{"formula": "polar orthorhombic zirconium oxide", "case": "neutral oxygen vacancy (VO) (3-fold site), calculated in a cell of 24 atoms", "xc": "DFT-r2SCAN", "calculated largest eigenvalue gap in the neighborhood of the Fermi level [eV]": 2.955, "calculated HOMO-LUMO energy gap ΔE_HL [eV]": 1.123, "lab value": "ZrO2 (phase not stated): band gap 5.8 eV (gate oxide)"}
{"formula": "Pb2SeS", "sg": "P4/mmm", "xc": "DFT-PBE", "average volume per atom [Å^3/atom]": 28.5}
{"formula": "3R-molybdenum(IV) sulfide", "sg": "R3m", "case": "2D sheet, 3 ML", "xc": "non-SCC DFTB+LJ (tight binding)", "calculated energy gap [eV]": 1.89}
{"formula": "TiV3O8", "sg": "Cm", "xc": "DFT-PBE", "mass density [g/cm^3]": 3.915, "average nearest-neighbor distance [Å]": 1.823, "a [Å]": 12.07, "unit-cell parameter b [Å]": 3.727, "c lattice constant [Å]": 6.481, "lattice parameter β (conventional cell) [degrees]": 107.0}